First-principles data

MACE-MPA-0 (machine-learned potential) predicts that tetragonal CuAu<sub>2</sub>AsTe<sub>4</sub> in I-42m has an elastic stiffness constant C<sub>44</sub> of 7.59 GPa, a Poisson's ratio (Voigt–Reuss–Hill average) of 0.447, a longitudinal sound velocity v<sub>l</sub> (polycrystalline) of 2.597 km s⁻¹, a transverse acoustic velocity v<sub>T</sub> in polycrystalline form of 0.806 km s⁻¹ and a θ<sub>D</sub> from the mean sound velocity of 87.60 K.
DFT-PBEsol gives monoclinic Y<sub>6</sub>InGa<sub>2</sub>P<sub>3</sub> in C2/m an average volume per atom of 24.0 Å^3/atom.
DFT (LDA) gives rhombohedral BaSrPI in R3m an average volume per atom of 34.4 Å^3/atom.
DFT-PBEsol predicts that Ca3Ag2 in P-3m1 has a ΔE<sub>f</sub> of -0.20 eV per atom.
HISS gives trigonal Hf<sub>2</sub>Ti<sub>2</sub>O in P-3m1 (using the Hf<sub>2</sub>Zr<sub>2</sub>O cell parameters) a lowest optical phonon frequency at Γ (imaginary shown as negative) of 60.15 1/cm.
rev-vdW-DF2 gives tetragonal AgLiIn<sub>2</sub>Se<sub>4</sub> in I-4 an average volume per atom of 27.8 Å^3/atom.
DFT (r2SCAN) gives rhombohedral In<sub>4</sub>Al<sub>3</sub>P<sub>2</sub>Sb<sub>5</sub> in R3m (using the In<sub>4</sub>Al<sub>3</sub>As<sub>2</sub>Sb<sub>5</sub> cell parameters) a mean nearest-neighbour (NN) spacing of 2.652 angstrom and a ⟨d<sub>NN</sub>⟩ (P site, 4-fold coordination) of 2.609 angstrom.
DFT-PBEsol gives Cr4Ni in Fmmm an a of 2.862 angstrom, a b of 3.873 angstrom, a length of lattice vector c of 19.81 angstrom, a crystal density of 8.068 g/cm³, a mean nearest-neighbour (NN) spacing of 2.408 angstrom and a mean separation ⟨d⟩ between nickel and its 8 closest neighbors of 2.415 angstrom.
DFT-PBEsol gives monoclinic Rb<sub>2</sub>PbCd<sub>2</sub>Se<sub>4</sub> in C2/m (under uniaxial strain of +3% in the [010] direction) an average volume per atom of 30.7 Å^3/atom.
DFT (r2SCAN) predicts that FeCuB2 in Imm2 (remark: without LO-TO splitting) has a top zone-centre optical mode of 891 1/cm.
PET-OMat-S (machine-learned potential) gives triclinic Ag<sub>3</sub>PdAuSn in P1 a transverse acoustic velocity v<sub>T</sub> in polycrystalline form of 1.410 km s⁻¹ and a θ<sub>D</sub> from the mean sound velocity of 180.7 K.
DFT-PBEsol gives ZrPb3O8 in C222 a θ<sub>D</sub> from the mean sound velocity of 242.1 K.